Simulation summary

With DFT (PBEsol), we obtain for the rubidium potassium phosphide RbK2P (space group Fm-3m) (remark: without LO-TO splitting) a top zone-centre optical mode of 133 cm^-1. Calculations on Ti2VFe (space group P4/mmm) with SevenNet-l3i5 (machine-learned potential) (remark: without LO-TO splitting) yield a top zone-centre optical mode of 259 cm^-1. Calculations on Au2Ag7 (space group P-62m) with DFT (PBEsol) (remark: without LO-TO splitting) yield a top zone-centre optical mode of 172 cm^-1. Calculations on LaV6Sn6 (space group P6/mmm) with SevenNet-l3i5 (machine-learned potential) (remark: without LO-TO splitting) yield a top zone-centre optical mode of 228 cm^-1. Calculations on Zr2TaSiC4 (space group P3m1) with PET-MAD-S 1.6 (machine-learned potential) (remark: without LO-TO splitting) yield a top zone-centre optical mode of 792 cm^-1. Calculations on AlGa4N2P3 (space group R3m) with DFT (PBEsol) (remark: without LO-TO splitting) yield a top zone-centre optical mode of 677 cm^-1. Calculations on the cadmium zinc sulfide CdZn4S5 (space group Imm2) with PET-OMAD-S (machine-learned potential) (remark: without LO-TO splitting) yield a top zone-centre optical mode of 329 cm^-1. Calculations on Zr3Ag5 (space group P4/mmm) with DFT (PBEsol) (remark: without LO-TO splitting) yield a top zone-centre optical mode of 219 cm^-1.